Relaxed structures from a DFT study of As on Ga's site near the interface of Al2O3 on cation-terminated In0.5Ga0.5As(001)

They can include metastable forms and reference structures, such as a clean host or a free molecule. Learned potentials proposed many of the starting structures, and made any amorphous part.

A periodic cell (Al58As49Ga27H2In28O98, charge -2), relaxed in r2SCAN:
262
Lattice="11.849 0 0 0 11.7451 0 0.4268 0.5867 31.418" pbc="T T T"
In 6.539 5.63 0.027
In 0.477 0.109 0.08
Ga 9.105 3.135 0.099
O 7.882 10.589 0.136
Ga 2.685 3.3 0.25
In 11.433 6.604 0.278
In 6.136 0.057 0.462
Ga 2.922 9.169 0.866
Ga 8.98 9.269 0.86
As 4.403 4.73 1.503
As 7.655 1.813 1.641
As 10.272 4.703 1.659
As 1.698 1.664 1.833
As 1.562 7.46 1.816
As 7.545 7.461 1.752
As 10.564 10.766 1.88
As 4.439 10.619 2.016
In 0.061 3.209 3.138
In 5.933 3.257 3.087
Ga 9.029 0.363 3.202
Ga 3.119 6.071 3.179
Ga 8.898 6.065 3.252
In 6.014 8.95 3.307
In 0.099 9.102 3.322
Ga 3.023 0.34 3.408
As 1.717 4.627 4.62
As 7.652 10.553 4.601
As 4.478 1.788 4.725
As 10.313 1.813 4.695
As 7.536 4.612 4.686
As 4.349 7.558 4.725
As 10.317 7.558 4.67
As 1.707 10.529 4.787
In 0.12 6.105 6.12
Ga 8.974 9.087 6.108
In 6.054 0.229 6.155
In 11.9 0.292 6.158
Ga 3.05 3.212 6.173
Ga 8.929 3.192 6.18
In 5.979 6.092 6.189
Ga 3.05 9.056 6.23
As 7.583 7.649 7.549
As 1.658 1.753 7.604
As 10.348 4.64 7.575
As 1.674 7.576 7.637
As 4.419 10.544 7.625
As 10.332 10.524 7.602
As 7.592 1.726 7.657
As 4.411 4.62 7.673
Ga 8.97 6.156 8.955
Ga 3.045 0.307 9.079
Ga 8.982 0.254 9.09
In 11.911 3.184 9.131
Ga 3.042 6.104 9.104
In 11.909 9.046 9.106
In 5.987 9.056 9.104
In 5.967 3.124 9.22
As 7.625 4.766 10.446
As 10.368 7.461 10.499
As 7.678 10.454 10.509
As 1.653 10.559 10.507
As 4.449 1.555 10.65
As 10.321 1.706 10.604
As 1.691 4.648 10.571
As 4.415 7.551 10.567
Ga 9.041 8.931 11.946
Ga 2.977 9.034 11.942
Ga 3.071 3.133 11.986
Ga 8.989 3.349 11.956
In 6.045 6.102 12.085
In 11.959 6.086 12.102
In 11.917 11.942 12.103
In 6.257 11.79 12.234
As 7.163 2.311 13.101
As 4.346 10.445 13.388
As 10.297 10.368 13.433
As 1.617 1.809 13.496
As 4.343 4.678 13.488
As 1.629 7.668 13.533
As 10.385 4.606 13.585
As 7.641 7.597 13.552
As 8.345 11.881 14.193
Ga 3.042 12.006 14.744
Ga 2.974 6.123 14.892
Ga 9.011 6.084 15.023
In 5.936 9.08 14.95
In 5.917 3.343 15.1
In 11.826 9.045 15.07
In 11.828 3.067 15.221
As 4.494 1.5 16.308
As 1.616 10.73 16.267
As 7.41 10.783 16.272
As 4.454 7.477 16.403
As 10.276 1.326 16.47
As 1.718 4.683 16.459
As 7.734 4.553 16.554
As 10.378 7.468 16.655
Ga 2.911 9.046 17.397
Ga 8.776 9.168 17.46
Ga 3.084 2.936 17.62
In 6.468 6.454 17.768
In 0.371 0.606 18.044
Ga 9.03 2.729 18
In 6.101 0.434 18.25
O 1.541 7.996 18.169
In 0.48 6.192 18.268
O 7.392 8.2 18.362
O 1.706 2.136 18.642
O 7.871 1.503 18.945
O 4.369 3.352 18.946
H 9.63 3.708 19.054
O 2.849 10.016 19.099
O 8.778 10.181 19.123
O 3.406 6.038 19.525
O 4.373 0.715 19.617
Al 1.377 9.006 19.58
Al 7.245 9.316 19.739
O 5.745 10.241 19.711
O 0.775 4.649 19.777
Al 4.625 4.864 19.774
O 6.111 5.86 19.788
O 11.517 9.333 19.826
O 11.735 11.741 20.016
Al 1.205 2.986 20.086
Al 10.236 10.656 20.116
Al 4.074 10.795 20.139
O 11.815 6.977 20.498
Al 4.412 2.27 20.564
Al 8.054 1.493 20.743
O 11.521 2.514 20.835
O 6.313 2.223 20.915
Al 3.14 6.844 20.994
O 2.287 8.34 20.96
O 9.622 0.521 21.122
O 2.647 2.955 21.114
O 7.253 8.228 21.189
Al 0.512 5.538 21.251
Al 6.244 6.739 21.348
Al 11.044 8.363 21.338
O 4.806 4.059 21.373
O 9.639 9.584 21.434
O 8.608 3.117 21.516
Al 11.478 0.846 21.625
O 3.23 10.643 21.814
Al 10.343 3.298 21.939
Al 6.752 3.715 21.904
O 7.391 11.95 21.93
O 2.177 5.692 22.013
O 4.598 6.964 21.991
O 4.346 1.237 22.181
O 11.011 4.923 22.236
O 1.29 0.944 22.405
Al 3.126 4.105 22.435
O 6.977 5.466 22.357
O 9.93 7.417 22.482
Al 8.533 8.582 22.491
O 0.37 9.079 22.532
Al 2.189 9.275 22.471
Al 6.03 1.124 22.594
Al 9.024 11.511 22.798
Al 2.921 12.14 22.813
O 10.902 11.478 23.062
O 11.053 2.358 23.272
O 6.562 2.73 23.365
Al 10.328 6.042 23.476
O 1.656 3.765 23.617
O 2.915 8.121 23.641
O 4.206 4.775 23.7
O 8.583 9.987 23.677
Al 1.078 2.083 23.795
Al 3.845 6.582 23.786
O 7.636 7.708 23.835
Al 11.84 10.245 23.826
O 8.874 1.183 23.957
Al 7.333 6.003 24.035
O 1.817 10.345 24.091
O 9.001 5.192 24.244
O 6.203 0.485 24.375
O 2.841 1.301 24.366
O 11.792 6.375 24.444
Al 7.369 1.797 24.596
Al 1.224 5.121 24.729
O 5.301 6.826 24.748
Al 10.355 1.686 24.893
Al 2.429 8.993 25.104
Al 8.205 8.955 25.095
O 12.134 1.467 25.243
Al 5.08 4.689 25.244
O 11.051 9.563 25.244
O 6.843 4.816 25.252
O 2.667 5.953 25.262
O 6.38 9.56 25.395
O 9.501 7.578 25.563
Al 8.573 4.152 25.712
Al 11.432 7.777 25.706
O 10.267 3.362 25.796
Al 6.113 11.245 25.845
Al 3.736 1.481 25.883
Al 5.421 8.175 25.898
O 4.665 3.051 25.965
O 7.856 2.534 26.069
O 1.274 8.319 26.223
O 3.754 8.773 26.229
O 9.785 0.506 26.278
O 1.067 4.314 26.314
O 4.61 11.818 26.542
O 8.617 9.712 26.695
Al 10.315 10.513 26.697
Al 0.782 1.052 26.844
O 4.567 5.375 26.914
Al 2.654 5.115 27.02
O 2.435 1.5 27.127
Al 11.454 3.665 27.093
O 11.169 6.569 27.054
Al 9.405 6.658 27.059
O 6.595 7.486 27.087
O 12.135 11.179 27.065
O 6.983 12.057 27.205
O 8.751 5.05 27.259
Al 8.492 1.288 27.367
Al 2.628 8.101 27.603
Al 4.891 3.673 27.735
O 11.585 2.068 27.874
O 1.948 6.457 27.99
Al 7.651 8.848 28.031
Al 5.628 6.342 28.134
O 3.139 3.819 28.211
O 10.845 9.457 28.211
O 4.19 7.567 28.416
O 6.073 9.719 28.44
Al 5.447 12.108 28.352
O 4.948 2.098 28.464
O 8.819 2.672 28.535
O 6.297 4.622 28.48
Al 12.136 6.206 28.452
O 8.884 7.471 28.467
Al 0.39 10.414 28.621
Al 8.04 4.226 28.723
O 11.776 4.495 28.691
O 1.987 9.528 28.693
Al 3.115 1.963 28.764
O 9.264 12.058 28.827
O 3.742 11.907 29.147
Al 10.6 1.401 29.234
Al 5.217 8.572 29.436
Al 10.01 8.479 29.46
O 8.457 9.512 29.512
O 6.211 7.123 29.749
O 11.456 7.189 29.676
O 11.777 11.765 29.723
Al 3.05 10.481 29.768
Al 8.098 11.168 29.795
O 6.541 12.031 29.83
O 1.739 2.125 29.908
Al 0.661 3.532 30.025
O 8.351 4.759 30.43
O 10.914 2.672 30.567
O 4.203 9.387 30.588
H 4.13 3.216 30.687
O 1.518 4.646 31.063
O 10.46 8.806 31.18
O 2.155 10.78 31.247

A periodic cell (Al58As49Ga27H2In28O98, charge -2), relaxed in r2SCAN:
262
Lattice="11.849 0 0 0 11.7451 0 0.4268 0.5867 31.418" pbc="T T T"
In 6.546 5.6 0.023
In 0.452 0.112 0.054
Ga 9.109 3.121 0.099
O 7.869 10.583 0.12
Ga 2.665 3.288 0.232
In 11.443 6.585 0.269
In 6.131 0.057 0.444
Ga 8.971 9.26 0.833
Ga 2.91 9.173 0.865
As 4.391 4.719 1.494
As 7.653 1.799 1.643
As 10.266 4.695 1.656
As 7.54 7.45 1.736
As 1.682 1.652 1.816
As 1.557 7.455 1.815
As 10.552 10.755 1.865
As 4.435 10.622 2.006
In 0.053 3.196 3.119
In 5.925 3.251 3.069
Ga 9.024 0.34 3.197
Ga 3.114 6.06 3.167
Ga 8.89 6.057 3.237
In 6.008 8.943 3.276
In 0.083 9.093 3.307
Ga 3.006 0.333 3.388
As 1.704 4.613 4.606
As 7.654 10.517 4.595
As 4.465 1.777 4.702
As 10.309 1.8 4.684
As 7.527 4.606 4.674
As 10.308 7.542 4.66
As 4.341 7.562 4.704
As 1.69 10.523 4.775
In 6.049 0.215 6.102
Ga 3.041 3.197 6.145
In 0.107 6.088 6.101
Ga 8.967 9.047 6.115
In 11.882 0.276 6.152
Ga 8.924 3.182 6.156
In 5.977 6.109 6.159
Ga 3.034 9.048 6.206
As 1.659 1.735 7.591
As 7.589 1.695 7.613
As 4.389 4.641 7.622
As 10.344 4.616 7.566
As 1.658 7.565 7.611
As 7.59 7.602 7.58
As 4.446 10.516 7.589
As 10.314 10.502 7.599
Ga 3.047 0.247 9.013
Ga 8.982 6.098 8.994
Ga 8.951 0.22 9.078
In 5.997 3.175 9.097
In 11.902 3.161 9.117
Ga 3.028 6.107 9.078
In 5.999 9.043 9.106
In 11.902 9.027 9.09
As 4.364 1.709 10.506
As 1.647 4.678 10.541
As 7.626 4.681 10.492
As 4.412 7.532 10.541
As 10.333 7.481 10.505
As 1.708 10.509 10.462
As 10.298 1.669 10.561
As 7.606 10.5 10.558
In 5.973 0.258 11.982
Ga 3.014 3.204 11.98
Ga 8.942 3.208 11.997
In 6.052 6.107 12.045
Ga 8.941 8.91 11.951
Ga 3.019 9.014 11.954
In 11.945 11.914 11.97
In 11.917 6.088 12.107
As 10.439 10.248 13.307
As 1.584 1.78 13.386
As 7.478 1.838 13.407
As 4.384 10.471 13.368
As 4.442 4.618 13.454
As 1.672 7.615 13.519
As 10.34 4.573 13.561
As 7.614 7.57 13.559
As 9.302 0.419 14.607
Ga 3.021 0.292 14.686
Ga 3.155 6.177 14.867
Ga 8.979 6.047 15.039
In 6.127 9.289 14.955
In 11.959 3.141 15.122
In 5.908 3.151 15.082
In 11.811 8.919 15.089
As 1.568 10.698 16.178
As 7.752 11.014 16.188
As 4.466 1.345 16.309
As 1.927 4.633 16.346
As 4.498 7.693 16.364
As 7.633 4.57 16.529
As 10.512 1.645 16.71
As 10.327 7.407 16.688
Ga 2.795 9.072 17.483
Ga 8.773 9.232 17.529
Ga 3.148 2.839 17.611
In 6.4 6.525 17.753
In 0.532 6.042 18.017
In 0.577 0.438 18.143
Ga 9.108 3.084 18.12
O 1.491 7.891 18.176
O 7.304 8.307 18.306
In 6.195 0.458 18.43
O 1.667 2.194 18.601
O 4.391 3.318 18.94
H 9.829 4.206 18.939
O 8.175 1.797 19.02
O 2.575 10.021 19.125
O 8.688 10.208 19.206
O 3.469 6.044 19.519
O 4.148 0.673 19.706
O 0.765 4.751 19.728
Al 1.19 8.734 19.687
Al 4.661 4.839 19.762
O 6.143 5.859 19.771
Al 7.085 9.344 19.759
O 11.373 9.359 19.81
O 5.457 9.944 19.909
Al 1.187 3.064 20.048
O 11.711 11.774 20.051
Al 3.892 10.733 20.158
Al 10.175 10.726 20.151
Al 4.367 2.233 20.569
O 11.994 7.195 20.596
Al 8.122 1.563 20.768
O 11.516 2.582 20.809
O 6.323 2.201 20.891
Al 3.221 6.866 20.988
O 2.383 8.366 20.992
O 2.626 3.016 21.084
O 9.655 0.576 21.181
Al 0.566 5.652 21.214
O 7.299 8.219 21.177
Al 6.274 6.747 21.337
O 4.825 4.053 21.365
Al 10.999 8.473 21.402
O 8.621 3.188 21.55
O 9.622 9.726 21.554
Al 11.472 0.919 21.659
Al 10.36 3.38 21.929
Al 6.741 3.718 21.891
O 3.166 10.682 21.877
O 7.417 11.957 21.912
O 2.224 5.72 21.992
O 4.646 6.971 22.018
O 4.344 1.305 22.225
O 11.045 5.015 22.176
O 6.995 5.467 22.342
O 1.287 1.003 22.411
Al 3.137 4.128 22.424
O 9.913 7.473 22.478
Al 8.495 8.627 22.518
O 0.373 9.175 22.531
Al 2.194 9.296 22.501
Al 6.042 1.122 22.562
Al 2.917 0.451 22.812
Al 9.035 11.49 22.806
O 10.909 11.552 23.164
O 11.06 2.41 23.251
O 6.564 2.732 23.348
Al 10.349 6.086 23.453
O 1.658 3.806 23.611
O 4.21 4.791 23.696
O 2.911 8.131 23.671
O 8.541 10.004 23.737
Al 1.087 2.127 23.806
Al 3.851 6.597 23.78
O 7.618 7.707 23.843
O 8.862 1.198 23.946
Al 11.856 10.293 23.876
Al 7.385 5.989 24.006
O 9.043 5.196 24.219
O 1.807 10.35 24.167
O 6.2 0.484 24.36
O 2.824 1.338 24.376
O 11.799 6.408 24.439
Al 7.358 1.804 24.585
Al 1.226 5.144 24.733
Al 10.359 1.661 24.849
O 5.271 6.814 24.794
Al 8.181 8.946 25.125
Al 2.423 8.993 25.139
O 12.133 1.496 25.242
Al 5.091 4.742 25.243
O 6.867 4.829 25.233
O 2.672 5.954 25.281
O 11.041 9.557 25.257
O 6.359 9.552 25.423
O 9.484 7.573 25.572
Al 8.585 4.142 25.693
Al 11.427 7.786 25.721
O 10.259 3.345 25.781
Al 6.1 11.249 25.826
Al 3.736 1.507 25.877
Al 5.404 8.168 25.928
O 4.669 3.078 25.96
O 7.84 2.535 26.071
O 9.781 0.494 26.26
O 1.057 4.322 26.311
O 1.266 8.311 26.255
O 3.745 8.776 26.269
O 4.605 11.836 26.535
O 8.608 9.698 26.723
Al 10.3 10.508 26.703
Al 0.78 1.054 26.836
O 4.573 5.382 26.938
Al 2.654 5.117 27.02
O 2.432 1.507 27.124
Al 11.445 3.654 27.074
Al 9.399 6.645 27.061
O 11.162 6.564 27.052
O 6.591 7.482 27.111
O 12.127 11.182 27.064
O 6.973 12.049 27.196
Al 8.488 1.27 27.337
O 8.761 5.029 27.252
Al 2.62 8.095 27.627
Al 4.894 3.677 27.726
O 11.583 2.067 27.872
O 1.947 6.446 28.007
Al 7.651 8.827 28.052
O 3.137 3.819 28.21
Al 5.628 6.335 28.154
O 10.846 9.447 28.214
Al 5.44 12.118 28.336
Al 12.132 6.193 28.443
O 4.185 7.562 28.445
O 4.945 2.103 28.46
O 8.859 2.647 28.534
O 6.311 4.609 28.484
O 8.885 7.447 28.479
O 6.09 9.709 28.481
Al 12.229 10.421 28.62
Al 8.055 4.202 28.711
O 11.759 4.485 28.681
O 1.976 9.531 28.709
Al 3.112 1.967 28.756
O 9.247 12.029 28.8
O 3.741 11.909 29.144
Al 10.549 1.421 29.206
Al 10.018 8.463 29.461
Al 5.215 8.565 29.458
O 8.467 9.489 29.533
O 11.455 7.171 29.676
O 11.748 11.773 29.716
O 6.207 7.11 29.769
Al 3.047 10.486 29.769
Al 8.079 11.148 29.773
O 6.537 12.042 29.817
O 1.74 2.126 29.909
Al 0.649 3.523 30.007
O 8.355 4.73 30.426
O 10.906 2.665 30.567
O 4.195 9.391 30.599
H 4.129 3.216 30.683
O 1.498 4.639 31.057
O 10.472 8.79 31.183
O 2.15 10.79 31.249

A periodic cell (Al58As49Ga27H2In28O98, charge -2), relaxed in r2SCAN:
262
Lattice="11.849 0 0 0 11.7451 0 0.4268 0.5867 31.418" pbc="T T T"
In 6.544 5.629 0.028
In 0.456 0.123 0.067
Ga 9.107 3.145 0.103
O 7.882 10.604 0.125
Ga 2.671 3.312 0.238
In 11.443 6.604 0.271
In 6.136 0.071 0.452
Ga 8.98 9.279 0.843
Ga 2.911 9.186 0.864
As 4.394 4.739 1.491
As 7.65 1.824 1.636
As 10.268 4.715 1.654
As 7.544 7.473 1.737
As 1.687 1.673 1.817
As 1.56 7.469 1.809
As 10.553 10.779 1.875
As 4.434 10.638 2.001
In 0.055 3.215 3.124
In 5.925 3.269 3.073
Ga 9.015 0.37 3.197
Ga 3.114 6.078 3.167
Ga 8.893 6.078 3.24
In 6.011 8.967 3.282
In 0.089 9.107 3.306
Ga 3.011 0.35 3.391
As 1.705 4.636 4.603
As 7.646 10.554 4.595
As 4.47 1.795 4.702
As 10.301 1.827 4.678
As 7.526 4.627 4.669
As 4.342 7.581 4.697
As 10.31 7.565 4.656
As 1.694 10.538 4.768
In 6.041 0.239 6.132
In 11.868 0.285 6.133
Ga 3.039 3.213 6.141
In 0.107 6.11 6.107
Ga 8.97 9.083 6.104
Ga 8.923 3.211 6.16
In 5.977 6.128 6.156
Ga 3.036 9.063 6.205
As 7.607 1.716 7.621
As 1.632 1.752 7.557
As 4.389 4.657 7.614
As 10.331 4.657 7.568
As 1.664 7.583 7.613
As 7.586 7.646 7.55
As 4.417 10.538 7.601
As 10.325 10.512 7.599
Ga 2.977 0.26 9.012
Ga 8.97 6.167 8.985
Ga 8.973 0.238 9.091
In 6.004 3.196 9.096
In 11.884 3.168 9.096
Ga 3.03 6.117 9.079
In 11.907 9.033 9.106
In 6.009 9.079 9.096
As 4.334 1.714 10.437
As 1.637 4.67 10.519
As 7.623 4.745 10.457
As 10.346 7.495 10.532
As 4.42 7.558 10.524
As 1.641 10.546 10.517
As 7.643 10.494 10.54
As 10.33 1.682 10.574
In 6.014 0.319 11.871
Ga 3.016 3.189 11.929
Ga 8.897 3.221 11.937
Ga 2.998 9.021 11.927
In 6.057 6.14 12.043
Ga 9.081 9.021 12.009
In 11.908 6.044 12.112
In 11.84 11.867 12.129
As 7.461 1.873 13.283
As 4.442 10.491 13.267
As 1.681 1.736 13.382
As 4.369 4.676 13.402
As 1.641 7.626 13.489
As 7.684 7.576 13.533
As 10.327 4.516 13.581
As 10.115 10.538 13.567
Ga 3.112 11.965 14.686
In 6.044 9.173 14.844
In 5.968 3.257 14.893
Ga 3.088 6.17 14.854
In 11.761 9.056 14.916
In 11.912 2.952 15.103
Ga 8.966 6.011 15.056
As 8.729 1.048 15.728
As 1.674 10.615 16.123
As 11.049 0.712 16.284
As 4.548 1.46 16.258
As 1.862 4.56 16.302
As 4.503 7.615 16.384
As 7.503 10.748 16.428
As 7.63 4.512 16.537
As 10.408 7.427 16.61
Ga 2.831 9.029 17.464
Ga 3.154 2.865 17.606
Ga 8.848 9.093 17.595
In 6.434 6.461 17.729
Ga 8.749 2.331 17.79
In 0.558 6.037 17.959
O 1.531 7.87 18.201
In 0.833 11.988 18.335
In 5.981 12.037 18.274
O 7.394 8.17 18.405
O 1.73 2.152 18.636
H 9.838 3.084 18.599
O 7.735 1.316 19.016
O 4.402 3.319 18.951
O 2.607 10.06 19.127
O 8.738 10.155 19.232
O 3.453 6.031 19.521
O 4.282 0.671 19.643
O 0.729 4.738 19.703
Al 1.176 8.682 19.701
O 5.607 10.151 19.713
Al 4.661 4.845 19.762
O 6.138 5.856 19.784
Al 7.171 9.31 19.754
O 11.372 9.334 19.8
Al 1.186 3.056 20.038
Al 3.936 10.743 20.151
Al 10.204 10.719 20.179
O 11.771 11.711 20.2
Al 4.387 2.255 20.571
O 12.014 7.196 20.625
Al 8.024 1.475 20.773
O 11.526 2.564 20.808
O 6.288 2.209 20.941
Al 3.205 6.842 20.993
O 2.411 8.37 20.975
O 2.626 3.008 21.085
O 9.618 0.57 21.155
Al 0.546 5.627 21.2
O 7.248 8.251 21.217
Al 6.265 6.736 21.344
O 4.813 4.066 21.375
Al 11.001 8.467 21.416
O 8.597 3.147 21.458
O 9.634 9.717 21.575
Al 11.469 0.928 21.714
Al 10.336 3.351 21.891
Al 6.738 3.72 21.897
O 3.217 10.674 21.856
O 2.202 5.704 21.984
O 4.634 6.967 22.016
O 7.371 11.933 21.953
O 4.32 1.276 22.204
O 11.012 4.995 22.151
O 1.297 0.991 22.45
Al 3.131 4.127 22.425
O 6.998 5.468 22.353
O 9.904 7.462 22.472
Al 8.493 8.63 22.537
O 0.388 9.183 22.526
Al 2.209 9.296 22.481
Al 6.012 1.135 22.602
Al 9.019 11.495 22.819
Al 2.914 12.163 22.854
O 11.044 2.391 23.227
O 10.889 11.555 23.173
O 6.563 2.747 23.367
Al 10.341 6.069 23.442
O 1.654 3.809 23.615
O 4.204 4.792 23.704
O 2.913 8.139 23.66
O 8.537 10.01 23.746
Al 1.108 2.13 23.822
Al 3.848 6.6 23.796
O 8.848 1.209 23.946
O 7.623 7.714 23.857
Al 11.866 10.309 23.866
Al 7.369 6 24.023
O 1.838 10.381 24.131
O 9.031 5.2 24.22
O 6.176 0.507 24.386
O 2.845 1.344 24.395
O 11.792 6.405 24.424
Al 7.352 1.814 24.605
Al 1.224 5.152 24.733
O 5.283 6.828 24.783
Al 10.354 1.669 24.851
Al 2.432 9.012 25.124
Al 8.181 8.955 25.137
O 12.132 1.507 25.242
Al 5.093 4.728 25.247
O 6.864 4.833 25.245
O 11.053 9.572 25.246
O 2.668 5.973 25.272
O 6.362 9.565 25.421
O 9.493 7.59 25.575
Al 8.589 4.155 25.7
Al 11.429 7.796 25.71
O 10.267 3.36 25.771
Al 6.1 11.255 25.849
Al 3.746 1.509 25.904
Al 5.41 8.178 25.927
O 4.681 3.077 25.968
O 7.85 2.549 26.079
O 1.271 8.329 26.231
O 9.781 0.507 26.256
O 1.063 4.333 26.31
O 3.75 8.791 26.253
O 4.603 11.832 26.557
O 8.612 9.715 26.724
Al 10.306 10.522 26.701
Al 0.779 1.071 26.842
O 4.573 5.391 26.927
Al 2.657 5.13 27.022
O 11.172 6.577 27.046
O 2.432 1.519 27.135
Al 11.446 3.672 27.077
Al 9.409 6.662 27.065
O 6.602 7.491 27.101
O 12.131 11.196 27.057
O 6.978 12.068 27.2
Al 8.494 1.286 27.35
O 8.77 5.046 27.254
Al 2.624 8.113 27.616
Al 4.897 3.689 27.734
O 11.577 2.082 27.867
O 1.949 6.466 27.997
Al 5.634 6.349 28.147
Al 7.654 8.843 28.055
O 3.141 3.834 28.21
O 10.85 9.464 28.209
Al 12.136 6.21 28.446
O 4.192 7.576 28.425
Al 5.443 12.127 28.352
O 4.946 2.114 28.463
O 8.852 2.666 28.536
O 6.312 4.626 28.477
O 8.891 7.467 28.479
O 6.085 9.721 28.464
Al 12.234 10.437 28.618
Al 8.056 4.222 28.717
O 11.765 4.502 28.68
O 1.982 9.547 28.695
Al 3.113 1.982 28.771
O 9.258 12.049 28.803
Al 10.565 1.433 29.217
O 3.743 11.926 29.157
Al 5.215 8.579 29.45
Al 10.022 8.484 29.463
O 8.467 9.51 29.53
O 11.458 7.193 29.672
O 11.759 11.789 29.713
O 6.21 7.128 29.758
Al 3.046 10.499 29.769
Al 8.093 11.169 29.783
O 6.544 12.049 29.821
O 1.733 2.143 29.907
Al 0.65 3.543 30.016
O 8.355 4.757 30.425
O 10.907 2.685 30.566
O 4.193 9.4 30.591
H 4.12 3.23 30.676
O 1.506 4.664 31.051
O 10.478 8.816 31.18
O 2.144 10.796 31.245
